First-principles data

| compound | case | method | remark | result |
|---|---|---|---|---|
| clean Si(001)-2×1 | reaction C2H2(g) → C2H2* (addition to dangling bonds; one C atom bonds to each site) at neighbouring atoms of two dimers in one row (bare Ge and bare Ge), 2.36 nm² cell | r²SCAN+rVV10 | not checked against measurements; a state with two lone dangling bonds may have a lower, spin-polarized form | reaction energy (from the separated reactants to the product) -2.04 eV |
| the reaction cyclo[C(CHCH2)CCHCHCH]* → cyclo[C(CH)CCHCHCH]* + CH2* on Si-terminated IrSi(011) (axes b < a < c) | - | rev-vdW-DF2 | not checked against measurements | reaction energy (each species adsorbed separately) 0.47 eV |
| Si(111) with one H bonded to every outermost Si atom | etch step (*Si)SiH(OH)2 → *SiH + Si(OH)2(g) (Si(OH)2 leaving), 1.15 nm^2 surface supercell | r²SCAN+rVV10 | not checked against measurements | reaction energy (to the adsorbed products, before desorption) 1.59 eV |
| TiN(100) (clean surface) | reaction [C6H6N]* + Ru(PhEt)(Et-chd) → [C6H6N]Ru(PhEt)* + Et-chd (Ru(PhEt)(Et-chd) = (1-ethyl-1,4-cyclohexadiene)(ethylbenzene)ruthenium) at a full inhibitor layer of aniline (bound by aniline → C6H6N* + ½ H2; 4.5 per nm²), less one molecule per cell,, simulation cell cross-section 1.78 nm² | r²SCAN+rVV10 | not checked against measurements | reaction energy (from the separated reactants to the adsorbed products) 0.53 eV; reaction energy (from the separated reactants to the separated products) 1.12 eV |
| the reaction Al(CH3)3* → Al(CH3)2* + CH3* on Al-terminated θ-CuAl2(001) precovered with 6.8 CH3 per nm² | 1.46 nm² cell | RPBE//rev-vdW-DF2 | this method puts whole depositions too far uphill; the surface itself rearranges; the layer rearranges into a higher form than its reference, and a lower one may exist | reaction energy (each species adsorbed separately) 1.61 eV |
| reaction Ta((CH3)3CNH)N* + H* → TaN* + (CH3)3CNH2* on N-terminated ε-TaN(10-11) | - | r²SCAN+rVV10//rev-vdW-DF2 | this method puts whole depositions too far uphill | reaction energy (each species adsorbed separately) 1.16 eV |
| the reaction MoO(NH)Cl2* → Mo(NH)Cl2* + O* on Mo/N-terminated β-Mo2N(001) | - | rev-vdW-DF2 | this method puts whole depositions too far uphill | reaction energy (each species adsorbed separately) 0.97 eV |
| GaN(0001) with H background coverage around the reaction site | reaction Cl* + H* → HCl(g) (recombinative desorption) at two neighbouring top atoms (Ga-Cl and Ga-H), θ_H = 0.75 ML, cell area 1.05 nm² | r²SCAN+rVV10 | not checked against measurements | reaction energy (to the separated products) 3.58 eV |
| decomposition of adsorbed Mo(CH2CHCHCH2)(CH2CHCCH2) to adsorbed Mo(CH2CHCHCH2) and adsorbed CH2CHCCH2 on the Mo(110) surface | - | rev-vdW-DF2 | this method puts whole depositions too far uphill | reaction energy (each species adsorbed separately) -0.36 eV |
| the reaction CH3CH2CH2CH* → CH3CH2CH2C* + H* on W(110) | - | rev-vdW-DF2 | not checked against measurements | reaction energy (each species adsorbed separately) -0.83 eV |
| amorphous TiO2 with 4.1 OH per nm² | reaction O-H* + HfCp2Cl2 → O-Hf(C5H5)Cl2* + CpH (with further changes of bonds; HfCp2Cl2 = dichlorobis(cyclopentadienyl)hafnium), 1.46 nm² cell | optB88-vdW//r²SCAN+rVV10 | not checked against measurements; one patch of a glass that a learned potential made | reaction energy (from the separated reactants to the adsorbed products) -1.20 eV |
| elementary step CH3CHC(O)CHC* + * → CH2CHC(O)CHC* + H* on Ru(0001) | - | r²SCAN+rVV10//rev-vdW-DF2 | not checked against measurements | reaction energy (each species adsorbed separately) -0.54 eV |
| the reaction CN* → C* + N* on Ir(211) | - | rev-vdW-DF2 | not checked against measurements | reaction energy (each species adsorbed separately) -0.10 eV |
| the reaction chain-C6* → CCCC* + C2* on Si-terminated tetragonal MoSi2(112) | chain-C6: a chain of bare carbon atoms | RPBE//rev-vdW-DF2 | not checked against measurements | reaction energy (each species adsorbed separately) 1.10 eV |
| clean Ge(001)-2x1 | reaction 2 As (top layer) → As2(g) + a dimer vacancy (desorption of a group V dimer) at the two atoms of one dimer (bare As and bare As), periodic surface cell, 2.56 nm² | HSE06-D3(BJ)//r²SCAN+rVV10 | not checked against measurements | reaction energy (to the separated products) 5.03 eV |
| dried non-crystalline SiO2 featuring exposed, strained Si sites and free OH groups at an areal density of 1.4 nm⁻² | reaction SiH3Me → SiCH5* + H* (SiH3Me = methylsilane), simulation cell cross-section 1.45 nm² | optB88-vdW//r²SCAN+rVV10 | not checked against measurements; one patch of a glass that a learned potential made; the slab has a lower form | reaction energy (from the separated reactants to the adsorbed products) -1.60 eV |
| protonation of adsorbed acac by H2O2* to form Hacac* and OOH* on Rh(111) | Hacac: acetylacetone (enol), acac: acetylacetonate | r²SCAN+rVV10//rev-vdW-DF2 | not checked against measurements; a bond is so stretched that an adsorbate may be little more than its pieces; the slab's lower magnetic state isn't used | reaction energy (each species adsorbed separately) -0.07 eV |
| reaction Sc(Cp)* + H* → Sc* + CpH* on Al/Sc-terminated Al3Sc(111) | - | rev-vdW-DF2 | this method puts whole depositions too far uphill | reaction energy (each species adsorbed separately) 2.06 eV |
| β-Si3N4(0001) with mixed OH/NH termination (6.0 and 6.0 groups per nm², respectively) | reaction O-H* + MoO2(acac)2 → O-MoO2(acac)* + Hacac (MoO2(acac)2 = bis(acetylacetonato)dioxomolybdenum), simulation cell cross-section 1.50 nm² | r²SCAN+rVV10 | not checked against measurements; the slab has a lower form | reaction energy (from the separated reactants to the adsorbed products) -1.00 eV; reaction energy (from the separated reactants to the separated products) -0.35 eV; desorption energy of the gaseous product 0.66 eV |
| Al(N(CH3)2)2Cl* → Al(N(CH3)2)Cl* + N(CH3)2* on the Al/Ni-terminated NiAl(110) surface | - | RPBE//rev-vdW-DF2 | this method puts whole depositions too far uphill | reaction energy (each species adsorbed separately) 0.51 eV |
| the reaction Ti(CH3CH(CH3)O)* → Ti(CH3C(CH3)O)* + H* on Al-terminated Al3Ti(110) | - | optB88-vdW//rev-vdW-DF2 | this method puts whole depositions too far uphill | reaction energy (each species adsorbed separately) 0.55 eV |
| surface reaction WO2Cl2(ads) + SiI3(ads) → WO2Cl(ads) + SiClI3(ads) on Si-terminated tetragonal WSi2(112) | - | rev-vdW-DF2 | this method puts whole depositions too far uphill; an adsorbate has partly split | reaction energy (each species adsorbed separately) 0.33 eV |
| I loss from SiI4* to give SiI3* and I* on the Si-terminated (210) facet of TiSi (axis convention b < c < a) | - | optB88-vdW//rev-vdW-DF2 | not checked against measurements; an adsorbate has partly split | reaction energy (each species adsorbed separately) -0.32 eV |
| hydroxylated m-ZrO2(-111) surface (4.5 bridging OH/nm²) | reaction [C2H5O]* + HfCl4 → Cl* + [C2H5O]HfCl3* at a full inhibitor layer of ethanol (bound by EtOH + OH* → C2H5O* + H2O; 4.5 per nm²), simulation cell cross-section 1.33 nm² | r²SCAN+rVV10 | not checked against measurements; in the adsorbed product the ligand only bridges to the surface; other bonds change too | reaction energy (from the separated reactants to the adsorbed products) -2.58 eV |